DFT results

- ligand-elimination step Ru(OH)* + H* → Ru* + H2O* on Ru(10-15): rev-vdW-DF2 (remark: the saddle is only one stage's, and another may be higher; DFT didn't follow the whole path) transition-state Ru–O bond length for the bond being broken 2.06 Å, O-H bond length in the transition state (forming bond) 1.37 Å, rigid-slab imaginary frequency at the first-order saddle point, given as a positive number 1247 cm^-1, Bader charge on the adsorbate in the transition state (net) -0.09 e, ZPE correction to Ea,fwd -0.07 eV